Calculated properties

r²SCAN run on Ru0.25Mn0.75Si [P2_13, no. 198], randomly substituted solid solution finished: mean absolute spin magnetic moment within Mn atomic spheres = 2.44 Bohr magnetons, mean absolute spin magnetic moment within Ru atomic spheres = 0.20 Bohr magnetons, mean absolute spin magnetic moment within Si atomic spheres = 0.11 Bohr magnetons
r2SCAN+rVV10 run on Cd0.625Rh0.375Se [P6_3mc, no. 186], randomly substituted solid solution (remark: The cell didn't keep the structure that is given, since its atoms moved up to 0.9 Å from their sites, so its values are those of a distorted form) finished: mean absolute spin magnetic moment within Rh atomic spheres = 0.08 Bohr magnetons
r²SCAN run on Cu2Cd0.5Mn0.5SiSe4 [Pmn2_1, no. 31], randomly substituted solid solution finished: mean absolute spin magnetic moment within Mn atomic spheres = 4.28 Bohr magnetons
r²SCAN run on WFeB [I4/mcm, no. 140], randomly substituted solid solution (remark: The cell didn't keep the structure that is given, since the atoms of one kind of site moved 0.18 Å together, so its values are those of a distorted form) finished: mean absolute spin magnetic moment within Fe atomic spheres = 2.45 Bohr magnetons
r2SCAN+U run on Ta2V0.75Ni0.25O6 [P42/mnm], random alloy finished: mean absolute spin magnetic moment within V atomic spheres = 2.14 Bohr magnetons, mean absolute spin magnetic moment within Ni atomic spheres = 1.72 Bohr magnetons
r²SCAN run on CrFeB [I4/mcm, no. 140], randomly substituted solid solution finished: mean absolute spin magnetic moment within Fe atomic spheres = 2.24 Bohr magnetons, mean absolute spin magnetic moment within Cr atomic spheres = 0.42 Bohr magnetons, mean absolute spin magnetic moment within B atomic spheres = 0.06 Bohr magnetons
r2SCAN+U run on Ba2V0.5Fe0.5O4 [P21/c], random alloy finished: mean absolute spin magnetic moment within Fe atomic spheres = 3.66 Bohr magnetons, mean absolute spin magnetic moment within O atomic spheres = 0.09 Bohr magnetons
r2SCAN+U run on Ni2Ge0.5Fe0.5O4 [Fd-3m, no. 227], randomly substituted solid solution finished: mean absolute spin magnetic moment within Ni atomic spheres = 1.52 Bohr magnetons, mean absolute spin magnetic moment within Fe atomic spheres = 3.72 Bohr magnetons, mean absolute spin magnetic moment within O atomic spheres = 0.10 Bohr magnetons
r²SCAN run on GdTa0.375Nb0.625O4 [C2/c], random alloy finished: mean absolute spin magnetic moment within Gd atomic spheres = 6.88 Bohr magnetons
r2SCAN+U run on V0.25Ge0.75O2 [P4_2/mnm, no. 136], randomly substituted solid solution finished: mean absolute spin magnetic moment within V atomic spheres = 0.83 Bohr magnetons
r²SCAN run on Fe0.5Mn0.5Si [P2_13, no. 198], randomly substituted solid solution finished: mean absolute spin magnetic moment within Fe atomic spheres = 1.22 Bohr magnetons, mean absolute spin magnetic moment within Mn atomic spheres = 2.18 Bohr magnetons, mean absolute spin magnetic moment within Si atomic spheres = 0.10 Bohr magnetons
r2SCAN+rVV10 run on (Bi0.9585Fe0.0415)2S3 [Pnma, no. 62], randomly substituted solid solution finished: mean absolute spin magnetic moment within Fe atomic spheres = 3.62 Bohr magnetons